PBE-D3 gives HF with formic acid, 180 °C, 1000 Pa (remark: the pressure is the additive's, beside 1,000 Pa of HF) a helper's share of the nitride's rate of 0.94, a helper's saddle energy on oxide of 0.03 eV, a log10 of the nitride's etch rate in nm/min of 0.74 and a log10 of the selectivity for nitride of 5.47.
B3LYP-D3(BJ) saddle energies with OrbMol vibrations in Eyring rates predicts that HF + O=C(O)C(Cl)(Cl)Cl (250 °C, 6000 Pa) (remark: the pressure is the additive's, beside 1,000 Pa of HF) has a helper's share of the nitride's rate of 0.92, a log10 of the nitride's etch rate in nm/min of -1.82 and a log10 of the selectivity for nitride of 3.87.
B3LYP-D3(BJ) saddle energies with OrbMol vibrations in Eyring rates gives HF with O=C(O)C1(F)CC1, 200 °C, 10000 Pa (remark: the pressure is the additive's, beside 1,000 Pa of HF) a helper's share of the nitride's rate of 0.99, a log10 of the nitride's etch rate in nm/min of -1.19 and a log10 of the selectivity for nitride of 5.40.
B3LYP-D3(BJ) saddle energies with OrbMol vibrations in Eyring rates predicts that HF + O=C(O)C(F)(F)C(F)(F)F (265 °C, 3000 Pa) (remark: the pressure is the additive's, beside 1,000 Pa of HF) has a helper's share of the nitride's rate of 0.83, a log10 of the nitride's etch rate in nm/min of -1.99 and a log10 of the selectivity for nitride of 3.40.